Calculated properties

uncovered (110) face of tungsten, C atom (bonded to 3 H and C) of intact adsorbed Pt(MeCp)Me3, adsorption density 0.88 nm⁻² by PBEsol ΔSCF on r²SCAN+rVV10 geometries (remark: its lab check passed, but had no case like this; partly dissociated, with a bond stretched by over 18%; at best metastable, as a reacted form is lower) → C 1s core-level binding energy (CLBE, Fermi-level reference, aligned to one measured peak) 284.80 eV